First-principles data

formula & symmetry & system & functional & result & lab value \\
\hline
ordered Rb$_{0.25}$Li$_{0.75}$AlH & Pm & - & DFT (r2SCAN) & calculated bandgap energy 0.26 eV & - \\
Cu8Sn & I4/mmm & - & DFT (r2SCAN) & C33 179.3 GPa; C44 70.98 GPa; Poisson's ratio ν$_H$ in the Hill approximation 0.360; polycrystalline longitudinal elastic wave velocity v$_l$ 4.710 km s⁻¹; transverse wave speed c$_T$ in a polycrystalline solid 2.200 km s⁻¹; Debye temperature derived from elastic moduli 317.1 K & - \\
ZrTe$_3$Se & Ama2 & - & SevenNet-l3i5 (machine-learned potential) & E$_{form}$ -0.65 eV/atom & - \\
lithium zinc gallium sulfide LiZn$_2$GaS$_4$ & I-42m & (100)-plane biaxial strain: -1.6% & DFT (r2SCAN) & strain energy 2.758 meV/atom; average in-plane normal stress (+ tensile, − compressive) -1.404 GPa & - \\
tantalum cobalt aluminum phosphide Ta$_2$Co$_2$AlP & I-42d & - & DFT (PBEsol) & atomic volume 14.7 Å³ per atom & - \\
ordered Mo$_{0.5}$W$_{0.5}$GeSi & C2/m & under 2.5 GPa & SevenNet-0 (machine-learned potential) & atomic volume 14.4 Å³ per atom & - \\
PtAg3 & P63/mmc & started as P63/mmc & r²SCAN+SOC & atomic volume 18.2 Å³ per atom & - \\
Hg4Se3S & P-1 & - & rev-vdW-DF2 & atomic volume 26.7 Å³ per atom & - \\
2H-NbS2 & P63/mmc & +1% uniaxial strain along [11-20] & r²SCAN+rVV10 & calculated bandgap energy 0.00 eV & unstrained NbS2 (2H, P63/mmc): band gap = 0 eV (a metal, no gap) \\
Rh$_2$CuNiAl$_2$ intermetallic & Cmcm & - & DFT (r2SCAN) & atomic volume 15.3 Å³ per atom & - \\
zirconium titanium vanadium nitride ZrTiVN$_3$ & P-3m1 & P-3m1-ordered, unlike-pair fraction 0% & DFT (PBEsol) & near-Fermi-level density of states (DOS, window half-width ≈ 0.4 eV) 0.561 states/eV per atom; energy relative to the P3m1 ordering 5.818 meV/atom & - \\
Ca$_2$AuO$_2$Cl & R-3m & (0001)-plane biaxial strain: -1% & DFT (PBEsol) & strain energy 1.650 meV/atom; average in-plane normal stress (+ tensile, − compressive) -1.276 GPa & - \\
Rh$_3$Zn intermetallic & Imm2 & - & DFT (PBEsol) & atomic volume 13.4 Å³ per atom & - \\
ordered Rb$_2$Al$_{2.5}$In$_{0.5}$ & Imm2 & ε$_{biax}$ = +2% in the (001) plane, all other strains zero & DFT (PBEsol) & near-Fermi-level density of states (DOS, window half-width ≈ 0.2 eV) 0.097 states/eV per atom; strain energy 4.244 meV/atom; average in-plane normal stress (+ tensile, − compressive) 1.020 GPa & - \\
gallium scandium aluminum oxide Ga$_2$ScAlO$_6$ & C2/m & - & SevenNet-0+D3(BJ) (machine-learned potential) & atomic volume 10.2 Å³ per atom & - \\
calcium silver tin telluride CaAg$_2$SnTe$_4$ & I-42m & - & hybrid DFT (HSE06) & calculated minimum direct band gap 1.416 eV; m$_h$* (harmonic average over directions) 0.387 m₀ & - \\
W$_3$Se$_2$Te$_4$ & P-6m2 & - & hybrid DFT (HSE06) & calculated bandgap energy 0.75 eV & - \\
1T-PtTe$_2$ & - & - & DFT (r2SCAN) & near-Fermi-level density of states (DOS, window half-width ≈ 0.2 eV) 0.384 states/eV per atom; average v$_F$ 5.038 10⁵ m/s & - \\
Nb$_3$V$_2$W$_3$ intermetallic & Immm & - & PET-MAD-S 1.6 (machine-learned potential) & arithmetic mean of the Voigt and Reuss shear moduli 56.78 GPa; Young's modulus (Voigt–Reuss–Hill average) 152.6 GPa; Poisson's ratio ν$_H$ in the Hill approximation 0.344; polycrystalline longitudinal elastic wave velocity v$_l$ 4.479 km s⁻¹; transverse wave speed c$_T$ in a polycrystalline solid 2.185 km s⁻¹; Debye temperature derived from elastic moduli 288.4 K & - \\
GeCl$_3$F$_3$Si & C2/m & - & rVV10 & atomic volume 22.8 Å³ per atom & - \\
Ca$_2$TiRh$_3$ intermetallic & R-3m & (11-20)-plane biaxial strain: +3.6% & DFT (r2SCAN) & lattice strain perpendicular to the (11-20) planes -2.826 % & - \\
Fe$_7$Ni intermetallic & Cmmm & - & DFT (PBEsol) & calculated bandgap energy 0.00 eV & - \\
CsAgZnSe2 & Cmme & - & hybrid DFT (HSE06) & effective mass of electrons 0.26 m₀ & - \\
ordered In$_{0.6}$Al$_{0.4}$P$_{0.6}$As$_{0.4}$ & Cm & - & AM05 & m$_h$* (harmonic average over directions) 0.193 m₀ & - \\